Computed values

Q: What does DFT (r2SCAN) give for BaPr2MnS5 (space group I4/mcm, No. 140)?
A: The r.m.s. amplitude of thermal vibration of S along the c-axis at T = 298 K is 0.108 Å and the rms displacement of S perpendicular to c at 298 K is 0.107 Å.

Q: What does DFT (r2SCAN) give for Na2BaCuV2O8 (space group C2/c, No. 15)?
A: The √⟨u_a²⟩ of Na at 298 K is 0.142 Å, the √⟨u_b²⟩ of Na at 298 K is 0.127 Å, the r.m.s. amplitude of thermal vibration of Na along the c-axis at T = 298 K is 0.105 Å, the √⟨u_a²⟩ of Ba at 298 K is 0.099 Å, the √⟨u_b²⟩ of Ba at 298 K is 0.105 Å and the r.m.s. amplitude of thermal vibration of Ba along the c-axis at T = 298 K is 0.083 Å.

Q: What does DFT (r2SCAN) give for BaRh2B2 (space group I4/mmm)?
A: The r.m.s. amplitude of thermal vibration of Ba along the c-axis at T = 298 K is 0.087 Å, the rms displacement of Ba perpendicular to c at 298 K is 0.099 Å, the r.m.s. amplitude of thermal vibration of Rh along the c-axis at T = 298 K is 0.081 Å, the rms displacement of Rh perpendicular to c at 298 K is 0.056 Å, the r.m.s. amplitude of thermal vibration of B along the c-axis at T = 298 K is 0.101 Å and the rms displacement of B perpendicular to c at 298 K is 0.074 Å.

Q: What does DFT (r2SCAN) give for Cu2ScO4 (space group C2/c)?
A: The √⟨u_a²⟩ of Cu at 298 K is 0.067 Å, the √⟨u_b²⟩ of Cu at 298 K is 0.059 Å, the r.m.s. amplitude of thermal vibration of Cu along the c-axis at T = 298 K is 0.067 Å, the √⟨u_a²⟩ of Sc at 298 K is 0.066 Å, the √⟨u_b²⟩ of Sc at 298 K is 0.068 Å and the r.m.s. amplitude of thermal vibration of Sc along the c-axis at T = 298 K is 0.066 Å.

Task: estimate the DFT (r2SCAN) result for Ca2PdNbO6 (space group P21/m).
Answer: √⟨u_a²⟩ of Nb at 298 K 0.062 Å, √⟨u_b²⟩ of Nb at 298 K 0.059 Å, r.m.s. amplitude of thermal vibration of Nb along the c-axis at T = 298 K 0.061 Å, √⟨u_a²⟩ of O at 298 K 0.083 Å, √⟨u_b²⟩ of O at 298 K 0.083 Å and r.m.s. amplitude of thermal vibration of O along the c-axis at T = 298 K 0.085 Å

Task: estimate the r2SCAN+U+rVV10 result for MnI2 (space group P-3m1, No. 164).
Answer: r.m.s. amplitude of thermal vibration of Mn along the c-axis at T = 298 K 0.166 Å, rms displacement of Mn perpendicular to c at 298 K 0.130 Å, r.m.s. amplitude of thermal vibration of I along the c-axis at T = 298 K 0.139 Å and rms displacement of I perpendicular to c at 298 K 0.127 Å

Task: estimate the r2SCAN+rVV10 result for Ca(ClO2)2 (space group Ccce, No. 68).
Answer: √⟨u_a²⟩ of Ca at 298 K 0.087 Å, √⟨u_b²⟩ of Ca at 298 K 0.116 Å, r.m.s. amplitude of thermal vibration of Ca along the c-axis at T = 298 K 0.090 Å, √⟨u_a²⟩ of Cl at 298 K 0.098 Å, √⟨u_b²⟩ of Cl at 298 K 0.104 Å and r.m.s. amplitude of thermal vibration of Cl along the c-axis at T = 298 K 0.108 Å

Task: estimate the r2SCAN+rVV10 result for GaSiPS (space group P3m1, No. 156).
Answer: r.m.s. amplitude of thermal vibration of Ga along the c-axis at T = 298 K 0.113 Å, rms displacement of Ga perpendicular to c at 298 K 0.093 Å, r.m.s. amplitude of thermal vibration of Si along the c-axis at T = 298 K 0.111 Å, rms displacement of Si perpendicular to c at 298 K 0.084 Å, r.m.s. amplitude of thermal vibration of P along the c-axis at T = 298 K 0.115 Å and rms displacement of P perpendicular to c at 298 K 0.085 Å

Task: estimate the r2SCAN+rVV10 result for Ba3LaInS6 (space group R-3c, No. 167).
Answer: r.m.s. amplitude of thermal vibration of S along the c-axis at T = 298 K 0.093 Å and rms displacement of S perpendicular to c at 298 K 0.102 Å

Task: estimate the DFT (r2SCAN) result for CaN2 (space group I4/mmm, No. 139).
Answer: r.m.s. amplitude of thermal vibration of Ca along the c-axis at T = 298 K 0.095 Å, rms displacement of Ca perpendicular to c at 298 K 0.095 Å, r.m.s. amplitude of thermal vibration of N along the c-axis at T = 298 K 0.100 Å and rms displacement of N perpendicular to c at 298 K 0.108 Å

Q: What does r2SCAN+rVV10 give for TaSbF10 (space group P-1, No. 2)?
A: The √⟨u_a²⟩ of F at 298 K is 0.157 Å, the √⟨u_b²⟩ of F at 298 K is 0.155 Å and the r.m.s. amplitude of thermal vibration of F along the c-axis at T = 298 K is 0.160 Å.

Q: What does DFT (r2SCAN) give for Ag2ZnSiSe4 (space group I-4)?
A: The r.m.s. amplitude of thermal vibration of Ag along the c-axis at T = 298 K is 0.189 Å, the rms displacement of Ag perpendicular to c at 298 K is 0.186 Å, the r.m.s. amplitude of thermal vibration of Zn along the c-axis at T = 298 K is 0.136 Å, the rms displacement of Zn perpendicular to c at 298 K is 0.135 Å, the r.m.s. amplitude of thermal vibration of Si along the c-axis at T = 298 K is 0.107 Å and the rms displacement of Si perpendicular to c at 298 K is 0.104 Å.

Task: estimate the DFT (r2SCAN) result for SrUO4 (space group R-3m).
Answer: r.m.s. amplitude of thermal vibration of Sr along the c-axis at T = 298 K 0.071 Å, rms displacement of Sr perpendicular to c at 298 K 0.074 Å, r.m.s. amplitude of thermal vibration of U along the c-axis at T = 298 K 0.054 Å, rms displacement of U perpendicular to c at 298 K 0.061 Å, r.m.s. amplitude of thermal vibration of O along the c-axis at T = 298 K 0.078 Å and rms displacement of O perpendicular to c at 298 K 0.083 Å

Task: estimate the DFT (r2SCAN) result for EuHgSn (space group P63mc, No. 186).
Answer: r.m.s. amplitude of thermal vibration of Eu along the c-axis at T = 298 K 0.108 Å, rms displacement of Eu perpendicular to c at 298 K 0.112 Å, r.m.s. amplitude of thermal vibration of Hg along the c-axis at T = 298 K 0.153 Å, rms displacement of Hg perpendicular to c at 298 K 0.109 Å, r.m.s. amplitude of thermal vibration of Sn along the c-axis at T = 298 K 0.109 Å and rms displacement of Sn perpendicular to c at 298 K 0.097 Å

Q: What does r2SCAN+U give for PbFeGe3O7(OH)2·H2O (space group P21/m, No. 11)?
A: The √⟨u_a²⟩ of Ge at 298 K is 0.064 Å, the √⟨u_b²⟩ of Ge at 298 K is 0.067 Å, the r.m.s. amplitude of thermal vibration of Ge along the c-axis at T = 298 K is 0.072 Å, the √⟨u_a²⟩ of O at 298 K is 0.094 Å, the √⟨u_b²⟩ of O at 298 K is 0.095 Å and the r.m.s. amplitude of thermal vibration of O along the c-axis at T = 298 K is 0.096 Å.

Q: What does DFT (r2SCAN) give for monoclinic fergusonite-type HoNbO4?
A: The √⟨u_a²⟩ of O at 298 K is 0.083 Å, the √⟨u_b²⟩ of O at 298 K is 0.080 Å and the r.m.s. amplitude of thermal vibration of O along the c-axis at T = 298 K is 0.083 Å.